Relaxed structures from a DFT study of these cases:
- (1-ethyl-1,4-cyclohexadiene)(ethylbenzene)ruthenium adsorbed on bare amorphous Al2O3
- the reaction Ru(PhEt)(Et-chd) → Ru(PhEt)* + Et-chd (Ru(PhEt)(Et-chd) = (1-ethyl-1,4-cyclohexadiene)(ethylbenzene)ruthenium) on bare amorphous Al2O3

They can include metastable forms and reference structures, such as a clean host or a free molecule. Learned potentials proposed many of the starting structures, and made any amorphous part.

A slab (Al36C16H28O57Ru), relaxed in r2SCAN+rVV10 with the first 52 atoms held:
138
Lattice="10.3634 0 0 -0.0736 10.699 0 0 0 32.5" pbc="T T F"
H 0.559 4.656 6
H 9.607 0.713 6.198
H 5.632 10.403 6.731
O 0.467 5.129 6.828
O 9.748 10.666 6.761
H 9.216 6.821 7.071
O 5.081 10.394 7.52
H 5.85 3.325 7.611
H 1.074 0.032 7.696
O 8.667 6.339 7.703
O 9.895 2.857 7.856
O 7.309 9.059 7.923
O 7.394 1.112 8.008
O 5.21 2.731 8.013
O 2.407 3.369 8.13
Al 9.449 4.684 8.081
Al 1.776 5.05 8.104
O 2.843 6.349 8.106
Al 8.641 10.293 8.097
O 1.708 0.529 8.281
Al 1.059 2.227 8.485
Al 5.694 1.061 8.626
O 7.882 4.029 8.639
O 9.609 8.793 8.656
Al 8.473 2.212 8.85
Al 5.698 9.097 8.78
Al 8.071 7.672 8.858
O 3.776 9.044 9.201
Al 3.864 3.176 9.336
O 0.419 4.942 9.326
O 9.387 0.712 9.424
Al 3.141 7.388 9.432
O 4.031 1.361 9.509
O 6.329 7.542 9.528
Al 2.936 10.63 9.5
O 5.972 10.427 9.972
Al 6.879 4.149 10.114
O 0.801 2.328 10.245
O 5.134 4.168 10.174
Al 10.305 8.272 10.16
O 1.593 7.613 10.329
O 9.011 7.104 10.36
O 7.605 2.534 10.503
O 2.728 4.054 10.619
Al 0.226 0.58 10.739
O 4.096 6.629 10.674
Al 0.954 4.024 10.782
O 1.936 10.629 10.955
O 7.274 5.504 11.122
Al 5.875 6.843 11.183
O 9.971 9.604 11.252
Al 4.009 4.947 11.604
Al 5.895 10.132 11.685
Al 8.927 5.997 11.775
Al 8.107 1.895 12.015
O 10.104 4.563 11.993
Al 1.871 7.191 12.058
O 9.799 1.39 12.171
O 6.283 8.412 12.177
O 7.301 0.364 12.423
O 2.458 5.624 12.612
O 5.211 5.951 12.646
O 0.147 7.344 12.559
O 4.407 10.54 12.603
O 4.52 3.498 12.739
Al 2.51 10.375 12.676
Al 10.092 9.017 12.898
O 2.603 8.52 12.955
O 2.302 1.425 13.328
O 7.513 2.899 13.27
O 8.54 5.822 13.519
Al 0.452 1.295 13.628
O 0.793 10.244 13.552
Al 3.471 2.607 13.847
Al 5.941 3.267 13.835
O 8.57 9.039 13.79
Al 9.781 4.463 13.863
Al 6.905 8.387 13.859
Al 7.896 10.69 14.037
O 0.217 2.899 14.34
Al 4.871 0.04 14.38
Al 2.35 5.337 14.366
Al 5.118 6.064 14.365
O 4.98 1.81 14.559
O 6.385 9.971 14.635
O 0.651 5.516 14.735
O 9.129 0.965 14.822
Al 2.719 8.333 14.77
O 2.944 3.844 14.912
O 3.502 6.653 14.91
O 6.443 7.097 14.866
O 6.068 4.662 14.951
Al 7.706 5.665 15.129
O 3.557 9.807 15.114
O 8.688 4.125 15.384
Al 10.29 6.95 15.417
O 1.16 8.107 15.522
Al 9.357 2.54 15.64
H 1.164 0.157 15.94
H 1.744 2.656 16.099
O 8.773 6.722 16.111
H 6.949 3.051 16.65
H 7.504 0.572 16.772
C 1.186 0.684 16.889
C 1.478 2.069 16.977
H 3.808 3.959 17.307
H 1.433 4.689 17.463
C 7.729 1.243 17.594
C 7.156 2.642 17.637
H 8.598 4.356 18.004
H 0.54 9.611 17.955
C 0.811 10.655 18.049
Ru 9.854 1.761 18.059
H 8.419 9.418 18.068
C 1.528 2.72 18.238
H 6.218 2.704 18.208
C 3.418 4.362 18.244
C 8.313 3.356 18.309
C 1.899 4.172 18.308
H 3.671 5.423 18.284
H 5.988 9.562 18.62
C 8.114 0.683 18.828
C 8.099 9.89 19.002
H 3.91 3.859 19.08
H 1.493 4.612 19.224
C 0.987 0.578 19.321
C 1.323 1.938 19.405
C 6.724 9.339 19.394
C 8.694 2.818 19.549
H 6.767 8.256 19.515
H 8.831 9.621 19.771
C 7.949 1.592 20.037
H 0.78 0.012 20.22
H 9.307 3.393 20.234
H 6.9 1.786 20.314
H 6.374 9.775 20.333
H 1.366 2.422 20.375
H 8.446 1.155 20.906

A slab (Al36C16H28O57Ru), relaxed in r2SCAN+rVV10 with the first 52 atoms held:
138
Lattice="10.3634 0 0 -0.0736 10.699 0 0 0 32.5" pbc="T T F"
H 0.559 4.656 6
H 9.607 0.713 6.198
H 5.632 10.403 6.731
O 0.467 5.129 6.828
O 9.748 10.666 6.761
H 9.216 6.821 7.071
O 5.081 10.394 7.52
H 5.85 3.325 7.611
H 1.074 0.032 7.696
O 8.667 6.339 7.703
O 9.895 2.857 7.856
O 7.309 9.059 7.923
O 7.394 1.112 8.008
O 5.21 2.731 8.013
O 2.407 3.369 8.13
Al 9.449 4.684 8.081
Al 1.776 5.05 8.104
O 2.843 6.349 8.106
Al 8.641 10.293 8.097
O 1.708 0.529 8.281
Al 1.059 2.227 8.485
Al 5.694 1.061 8.626
O 7.882 4.029 8.639
O 9.609 8.793 8.656
Al 8.473 2.212 8.85
Al 5.698 9.097 8.78
Al 8.071 7.672 8.858
O 3.776 9.044 9.201
Al 3.864 3.176 9.336
O 0.419 4.942 9.326
O 9.387 0.712 9.424
Al 3.141 7.388 9.432
O 4.031 1.361 9.509
O 6.329 7.542 9.528
Al 2.936 10.63 9.5
O 5.972 10.427 9.972
Al 6.879 4.149 10.114
O 0.801 2.328 10.245
O 5.134 4.168 10.174
Al 10.305 8.272 10.16
O 1.593 7.613 10.329
O 9.011 7.104 10.36
O 7.605 2.534 10.503
O 2.728 4.054 10.619
Al 0.226 0.58 10.739
O 4.096 6.629 10.674
Al 0.954 4.024 10.782
O 1.936 10.629 10.955
O 7.274 5.504 11.122
Al 5.875 6.843 11.183
O 9.971 9.604 11.252
Al 4.009 4.947 11.604
Al 5.905 10.134 11.684
Al 8.926 6.003 11.767
Al 8.11 1.895 12.014
O 10.096 4.571 11.979
Al 1.876 7.191 12.06
O 9.797 1.376 12.18
O 6.29 8.413 12.174
O 7.316 0.36 12.422
O 2.458 5.623 12.619
O 5.215 5.951 12.645
O 0.15 7.342 12.554
O 4.416 10.545 12.597
Al 2.517 10.376 12.671
O 4.506 3.506 12.766
Al 10.104 9.015 12.898
O 2.614 8.522 12.951
O 2.317 1.427 13.329
O 7.507 2.88 13.283
O 8.534 5.826 13.509
O 0.808 10.242 13.541
Al 0.475 1.289 13.626
Al 5.936 3.27 13.844
Al 9.775 4.475 13.839
O 8.582 9.044 13.795
Al 3.458 2.618 13.891
Al 6.913 8.4 13.853
Al 8 0.003 14.04
O 0.192 2.906 14.274
Al 4.878 0.045 14.368
Al 2.349 5.337 14.378
Al 5.117 6.071 14.362
O 4.983 1.813 14.576
O 6.402 9.99 14.627
O 0.64 5.511 14.737
Al 2.724 8.341 14.77
O 9.158 0.951 14.878
O 3.506 6.656 14.91
O 6.444 7.109 14.86
O 2.918 3.846 14.952
O 6.072 4.671 14.957
Al 7.707 5.674 15.118
O 3.588 9.797 15.118
O 8.681 4.132 15.384
Al 10.294 6.952 15.426
O 1.165 8.1 15.503
Al 9.381 2.562 15.61
H 1.438 1.159 15.968
O 8.767 6.731 16.107
H 6.883 1.277 16.372
H 0.776 3.615 16.362
H 7.893 9.646 16.755
C 1.493 1.574 16.976
C 0.703 2.858 17.147
H 6.935 3.629 17.136
H 2.564 1.686 17.197
H 5.423 9.587 17.272
C 7.237 1.496 17.372
H 6.213 8.034 17.521
H 2.045 5.484 17.567
H 0.465 10.36 17.717
C 7.226 2.85 17.828
C 7.538 9.708 17.785
C 6.156 9.06 17.886
C 0.746 0.699 17.952
H 9.925 5.16 17.961
C 7.605 0.44 18.231
Ru 9.318 1.979 18.215
H 8.257 9.146 18.387
C 0.584 3.36 18.484
C 1.585 5.652 18.544
H 1.375 6.719 18.64
C 0.305 4.822 18.692
H 5.798 9.053 18.918
C 7.587 3.166 19.147
C 0.694 1.2 19.262
H 2.325 5.383 19.302
H 2.42 2.57 19.435
C 8.01 0.794 19.544
C 1.322 2.549 19.532
H 7.596 4.199 19.469
H 10.239 4.981 19.688
C 7.999 2.135 20.015
H 0.414 0.557 20.09
H 8.364 0.006 20.199
H 1.066 2.902 20.533
H 8.314 2.355 21.027

A slab (Al36C16H28O57Ru), relaxed in r2SCAN+rVV10 with the first 52 atoms held:
138
Lattice="10.3634 0 0 -0.0736 10.699 0 0 0 32.5" pbc="T T F"
H 0.559 4.656 6
H 9.607 0.713 6.198
H 5.632 10.403 6.731
O 0.467 5.129 6.828
O 9.748 10.666 6.761
H 9.216 6.821 7.071
O 5.081 10.394 7.52
H 5.85 3.325 7.611
H 1.074 0.032 7.696
O 8.667 6.339 7.703
O 9.895 2.857 7.856
O 7.309 9.059 7.923
O 7.394 1.112 8.008
O 5.21 2.731 8.013
O 2.407 3.369 8.13
Al 9.449 4.684 8.081
Al 1.776 5.05 8.104
O 2.843 6.349 8.106
Al 8.641 10.293 8.097
O 1.708 0.529 8.281
Al 1.059 2.227 8.485
Al 5.694 1.061 8.626
O 7.882 4.029 8.639
O 9.609 8.793 8.656
Al 8.473 2.212 8.85
Al 5.698 9.097 8.78
Al 8.071 7.672 8.858
O 3.776 9.044 9.201
Al 3.864 3.176 9.336
O 0.419 4.942 9.326
O 9.387 0.712 9.424
Al 3.141 7.388 9.432
O 4.031 1.361 9.509
O 6.329 7.542 9.528
Al 2.936 10.63 9.5
O 5.972 10.427 9.972
Al 6.879 4.149 10.114
O 0.801 2.328 10.245
O 5.134 4.168 10.174
Al 10.305 8.272 10.16
O 1.593 7.613 10.329
O 9.011 7.104 10.36
O 7.605 2.534 10.503
O 2.728 4.054 10.619
Al 0.226 0.58 10.739
O 4.096 6.629 10.674
Al 0.954 4.024 10.782
O 1.936 10.629 10.955
O 7.274 5.504 11.122
Al 5.875 6.843 11.183
O 9.971 9.604 11.252
Al 4.009 4.947 11.604
Al 5.902 10.131 11.685
Al 8.926 6.004 11.77
Al 8.109 1.895 12.015
O 10.1 4.575 11.981
Al 1.875 7.19 12.061
O 9.797 1.379 12.173
O 6.289 8.412 12.178
O 7.308 0.362 12.426
O 2.46 5.623 12.62
O 5.216 5.949 12.646
O 0.15 7.342 12.553
O 4.415 10.541 12.6
Al 2.516 10.376 12.672
O 4.502 3.503 12.756
Al 10.103 9.015 12.898
O 2.611 8.521 12.955
O 2.314 1.428 13.323
O 7.511 2.888 13.279
O 8.536 5.83 13.514
O 0.805 10.243 13.541
Al 0.47 1.292 13.62
Al 5.934 3.273 13.825
Al 9.784 4.484 13.844
O 8.58 9.04 13.792
Al 3.458 2.616 13.887
Al 6.914 8.392 13.858
Al 7.92 10.695 14.038
O 0.197 2.911 14.274
Al 4.88 0.043 14.372
Al 2.354 5.336 14.38
Al 5.12 6.066 14.365
O 4.986 1.813 14.568
O 6.401 9.981 14.639
O 0.648 5.518 14.741
O 9.151 0.957 14.849
Al 2.725 8.34 14.773
O 2.926 3.845 14.95
O 3.508 6.656 14.911
O 6.446 7.102 14.866
O 6.075 4.662 14.952
Al 7.71 5.672 15.127
O 3.585 9.799 15.119
O 8.697 4.142 15.394
Al 10.298 6.952 15.439
O 1.167 8.105 15.517
Al 9.374 2.559 15.593
H 1.448 1.117 15.818
O 8.771 6.733 16.118
H 6.813 2.708 16.419
H 0.841 3.533 16.451
H 7.015 0.221 16.724
C 1.478 1.417 16.865
H 2.545 1.457 17.126
C 0.741 2.708 17.16
C 7.178 2.291 17.352
H 0.347 10.178 17.351
C 7.264 0.898 17.532
C 0.676 0.467 17.718
H 2.24 5.179 17.846
H 8.298 9.175 18.006
Ru 9.293 1.838 18.116
H 7.519 4.249 18.223
H 10.118 4.977 18.206
H 5.81 9.079 18.211
C 7.54 3.181 18.395
C 0.634 3.064 18.545
C 7.735 0.366 18.756
C 1.801 5.258 18.844
C 0.461 4.514 18.904
C 7.809 9.576 18.899
C 0.614 0.812 19.071
H 1.672 6.316 19.076
H 6.589 7.807 19.146
C 6.454 8.887 19.071
H 2.394 2.065 19.443
C 1.294 2.094 19.507
H 2.519 4.84 19.554
C 7.889 2.651 19.665
H 0.281 0.092 19.81
C 7.955 1.259 19.847
H 8.457 9.353 19.751
H 0.032 4.605 19.908
H 5.941 9.237 19.969
H 1.025 2.343 20.536
H 8.132 3.318 20.483
H 8.28 0.854 20.798

A slab (Al36C16H28O57Ru), relaxed in r2SCAN+rVV10 with the first 52 atoms held:
138
Lattice="10.3634 0 0 -0.0736 10.699 0 0 0 32.5" pbc="T T F"
H 0.559 4.656 6
H 9.607 0.713 6.198
H 5.632 10.403 6.731
O 0.467 5.129 6.828
O 9.748 10.666 6.761
H 9.216 6.821 7.071
O 5.081 10.394 7.52
H 5.85 3.325 7.611
H 1.074 0.032 7.696
O 8.667 6.339 7.703
O 9.895 2.857 7.856
O 7.309 9.059 7.923
O 7.394 1.112 8.008
O 5.21 2.731 8.013
O 2.407 3.369 8.13
Al 9.449 4.684 8.081
Al 1.776 5.05 8.104
O 2.843 6.349 8.106
Al 8.641 10.293 8.097
O 1.708 0.529 8.281
Al 1.059 2.227 8.485
Al 5.694 1.061 8.626
O 7.882 4.029 8.639
O 9.609 8.793 8.656
Al 8.473 2.212 8.85
Al 5.698 9.097 8.78
Al 8.071 7.672 8.858
O 3.776 9.044 9.201
Al 3.864 3.176 9.336
O 0.419 4.942 9.326
O 9.387 0.712 9.424
Al 3.141 7.388 9.432
O 4.031 1.361 9.509
O 6.329 7.542 9.528
Al 2.936 10.63 9.5
O 5.972 10.427 9.972
Al 6.879 4.149 10.114
O 0.801 2.328 10.245
O 5.134 4.168 10.174
Al 10.305 8.272 10.16
O 1.593 7.613 10.329
O 9.011 7.104 10.36
O 7.605 2.534 10.503
O 2.728 4.054 10.619
Al 0.226 0.58 10.739
O 4.096 6.629 10.674
Al 0.954 4.024 10.782
O 1.936 10.629 10.955
O 7.274 5.504 11.122
Al 5.875 6.843 11.183
O 9.971 9.604 11.252
Al 4.009 4.947 11.604
Al 5.871 10.112 11.68
Al 8.93 6.028 11.763
Al 8.112 1.828 11.995
O 10.13 4.639 11.968
Al 1.87 7.187 12.055
O 9.785 1.337 12.187
O 6.271 8.396 12.161
O 7.267 0.35 12.428
O 0.148 7.343 12.528
O 2.465 5.625 12.62
O 5.214 5.94 12.641
O 4.395 10.543 12.583
O 4.561 3.466 12.711
Al 2.505 10.365 12.687
O 2.601 8.513 12.95
Al 10.098 9.008 12.901
O 2.292 1.444 13.289
O 7.568 2.74 13.457
O 8.533 5.856 13.496
O 0.789 10.242 13.561
Al 0.495 1.296 13.66
Al 3.465 2.603 13.824
Al 9.893 4.654 13.845
Al 6.901 8.349 13.836
O 8.557 9.012 13.757
Al 5.908 3.245 13.873
O 0.027 2.95 14.103
Al 7.864 10.62 14.05
Al 4.871 0.032 14.365
Al 2.397 5.367 14.385
Al 5.133 6.043 14.363
O 4.979 1.797 14.536
O 6.35 9.913 14.603
O 0.71 5.585 14.794
Al 2.751 8.342 14.768
O 9.015 0.93 14.894
Al 8.808 2.639 14.865
O 2.952 3.849 14.862
O 6.092 4.648 14.922
O 3.544 6.671 14.902
O 6.443 7.084 14.867
Al 7.725 5.733 15.145
O 3.52 9.851 15.062
O 8.698 4.242 15.402
Al 0.003 6.971 15.611
O 1.232 8.11 15.556
H 2.144 1.246 15.964
O 8.778 6.812 16.094
C 1.283 1.321 16.62
H 1.255 3.495 16.633
H 0.938 9.873 16.677
H 4.085 2.112 17.006
C 0.803 2.6 17.037
C 0.669 0.119 17.075
H 6.265 3.267 17.401
H 8.613 9.232 17.695
H 3.853 3.643 17.818
C 10.004 0.166 18.032
C 4.258 2.635 17.95
C 10.143 2.654 17.997
H 0.563 8.266 18.137
C 5.766 2.717 18.203
H 6.202 1.715 18.264
H 3.752 10.625 18.264
H 9.781 3.609 18.357
C 9.624 1.443 18.541
C 9.253 9.607 18.505
Ru 1.472 1.34 18.778
C 10.21 8.498 18.93
C 3.427 0.512 19.089
C 3.528 1.929 19.059
H 5.987 3.23 19.143
H 9.66 7.588 19.174
H 8.878 1.496 19.326
H 8.586 9.854 19.335
H 0.428 8.807 19.8
H 3.226 3.707 20.233
H 2.819 9.494 20.272
C 3.311 2.629 20.39
C 3.049 10.551 20.417
C 1.87 0.626 20.776
C 1.967 2.038 20.76
H 4.108 2.463 21.136
H 3.86 10.615 21.163
H 1.055 0.138 21.3
H 1.227 2.647 21.268

A slab (Al36C16H28O57Ru), relaxed in r2SCAN+rVV10 with the first 52 atoms held:
138
Lattice="10.3634 0 0 -0.0736 10.699 0 0 0 32.5" pbc="T T F"
H 0.559 4.656 6
H 9.607 0.713 6.198
H 5.632 10.403 6.731
O 0.467 5.129 6.828
O 9.748 10.666 6.761
H 9.216 6.821 7.071
O 5.081 10.394 7.52
H 5.85 3.325 7.611
H 1.074 0.032 7.696
O 8.667 6.339 7.703
O 9.895 2.857 7.856
O 7.309 9.059 7.923
O 7.394 1.112 8.008
O 5.21 2.731 8.013
O 2.407 3.369 8.13
Al 9.449 4.684 8.081
Al 1.776 5.05 8.104
O 2.843 6.349 8.106
Al 8.641 10.293 8.097
O 1.708 0.529 8.281
Al 1.059 2.227 8.485
Al 5.694 1.061 8.626
O 7.882 4.029 8.639
O 9.609 8.793 8.656
Al 8.473 2.212 8.85
Al 5.698 9.097 8.78
Al 8.071 7.672 8.858
O 3.776 9.044 9.201
Al 3.864 3.176 9.336
O 0.419 4.942 9.326
O 9.387 0.712 9.424
Al 3.141 7.388 9.432
O 4.031 1.361 9.509
O 6.329 7.542 9.528
Al 2.936 10.63 9.5
O 5.972 10.427 9.972
Al 6.879 4.149 10.114
O 0.801 2.328 10.245
O 5.134 4.168 10.174
Al 10.305 8.272 10.16
O 1.593 7.613 10.329
O 9.011 7.104 10.36
O 7.605 2.534 10.503
O 2.728 4.054 10.619
Al 0.226 0.58 10.739
O 4.096 6.629 10.674
Al 0.954 4.024 10.782
O 1.936 10.629 10.955
O 7.274 5.504 11.122
Al 5.875 6.843 11.183
O 9.971 9.604 11.252
Al 4.009 4.947 11.604
Al 5.866 10.121 11.679
Al 8.94 6.022 11.757
Al 8.117 1.85 12.011
O 10.114 4.605 11.985
Al 1.896 7.193 12.056
O 9.796 1.372 12.168
O 6.253 8.4 12.154
O 7.296 0.338 12.384
O 0.173 7.335 12.52
O 2.474 5.622 12.624
O 5.214 5.936 12.641
O 4.393 10.562 12.595
O 4.549 3.458 12.739
Al 2.494 10.379 12.684
Al 10.112 8.993 12.889
O 2.622 8.519 12.962
O 2.271 1.439 13.34
O 7.56 2.672 13.525
O 8.533 5.909 13.477
O 0.801 10.228 13.534
Al 0.435 1.276 13.675
O 8.563 8.978 13.734
Al 6.895 8.351 13.819
Al 3.445 2.603 13.866
Al 5.905 3.224 13.893
Al 9.858 4.61 13.87
Al 7.906 10.61 13.99
O 0.034 2.924 14.227
Al 4.875 0.031 14.374
Al 2.373 5.365 14.39
Al 5.109 6.048 14.358
O 4.959 1.798 14.587
O 6.379 9.936 14.565
O 9.165 0.86 14.772
O 0.686 5.599 14.774
Al 2.735 8.354 14.787
O 2.95 3.863 14.901
O 6.078 4.653 14.927
O 3.522 6.669 14.917
O 6.42 7.097 14.863
Al 8.801 2.581 15.041
Al 7.719 5.763 15.1
O 3.582 9.811 15.12
O 8.689 4.287 15.321
Al -0.031 7.005 15.543
O 1.2 8.145 15.562
O 8.761 6.82 16.104
H 7.097 2.82 16.482
H 7.577 10.578 16.741
C 7.714 2.087 17.011
H 6.106 0.656 17.125
H 9.657 3.212 17.106
H 5.33 4.665 17.217
C 7.183 0.695 17.308
H 3.199 3.557 17.345
H 9.978 0.309 17.357
C 9.093 2.342 17.436
C 9.798 1.147 18.046
H 4.389 2.422 17.972
H 7.442 5.577 18.04
C 3.898 3.38 18.163
C 4.925 4.503 18.219
H 6.127 8.924 18.286
H 0.396 1.462 18.452
H 4.436 5.446 18.5
C 7.467 0.622 18.796
C 7.33 4.933 18.907
Ru 7.775 2.777 19.023
H 3.33 3.292 19.093
C 8.809 0.856 19.159
C 6.08 4.28 19.157
C 6.421 9.084 19.326
H 5.494 0.285 19.542
H 7.414 8.648 19.457
H 9.345 5.337 19.587
C 6.429 10.576 19.673
C 8.427 4.803 19.796
H 5.719 8.538 19.96
H 9.161 0.576 20.147
C 5.997 3.427 20.273
H 5.087 2.876 20.468
H 6.774 0.018 20.724
C 8.345 3.923 20.886
C 7.141 3.19 21.083
H 9.193 3.769 21.54
H 7.082 2.465 21.886

A slab (Al36C16H28O57Ru), relaxed in r2SCAN+rVV10 with the first 52 atoms held:
138
Lattice="10.3634 0 0 -0.0736 10.699 0 0 0 32.5" pbc="T T F"
H 0.559 4.656 6
H 9.607 0.713 6.198
H 5.632 10.403 6.731
O 0.467 5.129 6.828
O 9.748 10.666 6.761
H 9.216 6.821 7.071
O 5.081 10.394 7.52
H 5.85 3.325 7.611
H 1.074 0.032 7.696
O 8.667 6.339 7.703
O 9.895 2.857 7.856
O 7.309 9.059 7.923
O 7.394 1.112 8.008
O 5.21 2.731 8.013
O 2.407 3.369 8.13
Al 9.449 4.684 8.081
Al 1.776 5.05 8.104
O 2.843 6.349 8.106
Al 8.641 10.293 8.097
O 1.708 0.529 8.281
Al 1.059 2.227 8.485
Al 5.694 1.061 8.626
O 7.882 4.029 8.639
O 9.609 8.793 8.656
Al 8.473 2.212 8.85
Al 5.698 9.097 8.78
Al 8.071 7.672 8.858
O 3.776 9.044 9.201
Al 3.864 3.176 9.336
O 0.419 4.942 9.326
O 9.387 0.712 9.424
Al 3.141 7.388 9.432
O 4.031 1.361 9.509
O 6.329 7.542 9.528
Al 2.936 10.63 9.5
O 5.972 10.427 9.972
Al 6.879 4.149 10.114
O 0.801 2.328 10.245
O 5.134 4.168 10.174
Al 10.305 8.272 10.16
O 1.593 7.613 10.329
O 9.011 7.104 10.36
O 7.605 2.534 10.503
O 2.728 4.054 10.619
Al 0.226 0.58 10.739
O 4.096 6.629 10.674
Al 0.954 4.024 10.782
O 1.936 10.629 10.955
O 7.274 5.504 11.122
Al 5.875 6.843 11.183
O 9.971 9.604 11.252
Al 4.009 4.947 11.604
Al 5.902 10.131 11.684
Al 8.926 6.004 11.768
Al 8.11 1.894 12.014
O 10.1 4.574 11.981
Al 1.877 7.191 12.061
O 9.798 1.38 12.174
O 6.288 8.412 12.177
O 7.31 0.36 12.422
O 2.461 5.623 12.622
O 5.216 5.949 12.646
O 0.152 7.342 12.552
O 4.414 10.541 12.598
Al 2.513 10.377 12.671
O 4.502 3.503 12.76
Al 10.104 9.014 12.897
O 2.612 8.522 12.956
O 2.313 1.427 13.327
O 7.509 2.883 13.282
O 8.536 5.833 13.511
O 0.805 10.243 13.54
Al 0.468 1.292 13.625
Al 5.934 3.269 13.832
Al 9.784 4.485 13.844
O 8.58 9.039 13.791
Al 3.457 2.616 13.89
Al 6.914 8.392 13.856
Al 7.923 10.693 14.034
O 0.194 2.912 14.28
Al 4.878 0.043 14.368
Al 2.353 5.335 14.382
Al 5.118 6.067 14.365
O 4.985 1.811 14.572
O 6.401 9.982 14.634
O 0.647 5.52 14.742
O 9.156 0.954 14.846
Al 2.726 8.341 14.774
O 3.508 6.656 14.912
O 6.444 7.104 14.866
O 2.925 3.845 14.953
O 6.074 4.665 14.953
Al 7.711 5.679 15.123
O 3.592 9.795 15.124
O 8.691 4.147 15.387
Al 10.299 6.955 15.438
O 1.168 8.107 15.516
Al 9.362 2.56 15.593
H 1.403 1.14 15.853
O 8.769 6.74 16.113
H 6.843 0.655 16.479
H 0.79 3.558 16.483
H 6.776 3.156 16.633
C 1.415 1.435 16.902
H 2.476 1.466 17.184
C 0.678 2.729 17.188
C 7.139 1.153 17.392
H 8.076 9.315 17.428
H 0.254 10.205 17.364
C 7.099 2.563 17.482
H 5.578 9.303 17.48
C 0.586 0.491 17.737
H 2.188 5.195 17.943
Ru 9.212 1.865 18.121
H 10.056 4.998 18.224
H 6.262 7.85 18.196
C 6.164 8.929 18.322
C 7.553 9.572 18.353
C 7.558 0.368 18.49
C 0.553 3.08 18.573
C 7.5 3.219 18.661
H 7.522 4.301 18.696
C 0.376 4.527 18.94
C 1.718 5.267 18.927
C 0.512 0.83 19.092
H 1.584 6.324 19.162
H 5.61 9.129 19.242
H 8.145 9.158 19.174
C 1.201 2.103 19.539
H 2.301 2.065 19.487
C 7.842 1.038 19.714
H 2.412 4.843 19.657
H 0.169 0.108 19.824
C 7.855 2.445 19.799
H 10.279 4.611 19.931
H 8.153 0.449 20.569
H 0.923 2.352 20.566
H 8.136 2.93 20.725

A slab (Al36C8H16O57Ru), relaxed in r2SCAN+rVV10 with the first 52 atoms held:
118
Lattice="10.3634 0 0 -0.0736 10.699 0 0 0 32.5" pbc="T T F"
H 0.559 4.656 6
H 9.607 0.713 6.198
H 5.632 10.403 6.731
O 0.467 5.129 6.828
O 9.748 10.666 6.761
H 9.216 6.821 7.071
O 5.081 10.394 7.52
H 5.85 3.325 7.611
H 1.074 0.032 7.696
O 8.667 6.339 7.703
O 9.895 2.857 7.856
O 7.309 9.059 7.923
O 7.394 1.112 8.008
O 5.21 2.731 8.013
O 2.407 3.369 8.13
Al 9.449 4.684 8.081
Al 1.776 5.05 8.104
O 2.843 6.349 8.106
Al 8.641 10.293 8.097
O 1.708 0.529 8.281
Al 1.059 2.227 8.485
Al 5.694 1.061 8.626
O 7.882 4.029 8.639
O 9.609 8.793 8.656
Al 8.473 2.212 8.85
Al 5.698 9.097 8.78
Al 8.071 7.672 8.858
O 3.776 9.044 9.201
Al 3.864 3.176 9.336
O 0.419 4.942 9.326
O 9.387 0.712 9.424
Al 3.141 7.388 9.432
O 4.031 1.361 9.509
O 6.329 7.542 9.528
Al 2.936 10.63 9.5
O 5.972 10.427 9.972
Al 6.879 4.149 10.114
O 0.801 2.328 10.245
O 5.134 4.168 10.174
Al 10.305 8.272 10.16
O 1.593 7.613 10.329
O 9.011 7.104 10.36
O 7.605 2.534 10.503
O 2.728 4.054 10.619
Al 0.226 0.58 10.739
O 4.096 6.629 10.674
Al 0.954 4.024 10.782
O 1.936 10.629 10.955
O 7.274 5.504 11.122
Al 5.875 6.843 11.183
O 9.971 9.604 11.252
Al 4.009 4.947 11.604
Al 5.839 10.132 11.68
Al 8.939 6.021 11.761
Al 8.114 1.837 11.987
O 10.135 4.624 11.984
Al 1.878 7.196 12.064
O 9.784 1.358 12.167
O 6.228 8.41 12.155
O 7.245 0.364 12.43
O 0.15 7.341 12.528
O 2.471 5.629 12.629
O 5.224 5.934 12.646
O 4.36 10.546 12.592
Al 2.453 10.385 12.701
O 4.54 3.47 12.752
Al 10.08 9.002 12.891
O 2.595 8.52 12.979
O 2.209 1.455 13.341
O 7.571 2.803 13.373
O 8.545 5.864 13.498
O 0.759 10.232 13.561
Al 0.372 1.291 13.708
O 8.523 8.987 13.718
Al 3.414 2.603 13.846
Al 6.857 8.366 13.818
Al 5.908 3.154 13.909
Al 9.873 4.62 13.858
Al 7.868 10.609 14.031
O 10.277 2.945 14.237
Al 4.854 0.017 14.367
Al 2.381 5.358 14.395
Al 5.125 6.014 14.362
O 4.898 1.766 14.54
O 6.351 9.922 14.607
O 9.101 0.894 14.793
O 0.69 5.602 14.783
Al 2.773 8.337 14.795
O 2.921 3.845 14.907
O 6.069 4.606 14.935
O 3.55 6.648 14.915
O 6.429 7.082 14.857
Al 8.597 2.614 14.967
Al 7.796 5.894 15.144
O 3.577 9.807 15.132
O 8.662 4.355 15.47
Al 0.051 7.022 15.592
O 1.288 8.134 15.637
O 8.82 6.969 16.082
Ru 7.018 3.556 16.624
H 7.652 0.078 17.299
H 5.414 1.199 17.356
H 4.225 3.37 17.395
C 5.914 2.074 17.753
C 5.225 3.311 17.81
H 9.093 0.897 17.871
C 8.041 0.713 18.1
C 7.289 2.013 18.116
C 5.816 4.468 18.406
C 7.912 3.225 18.54
H 5.253 5.39 18.482
H 8.977 3.217 18.742
C 7.168 4.431 18.744
H 7.672 5.321 19.1
H 8.372 9.739 19.418
C 7.839 10.689 19.441
H 6.791 10.486 19.67
H 8.322 0.595 20.253
